{"compound": "beta-Si3N4", "space_group": "P63/m", "system": "(0001) surface, 7.3 Å film", "method": "r2SCAN meta-GGA", "surface energy γ [J/m2]": 3.0, "experimental value": "Si3N4 (phase not stated): mean surface energy = 1.8 J/m² (clean powder)"}